Simulation summary

Q: What does r²SCAN give for HfGe<sub>2</sub> (hafnium digermanide) (Fddd)?
A: The ρ(300 K) for 8 nm × 8 nm wire from r2SCAN is 24.8 μΩ-cm.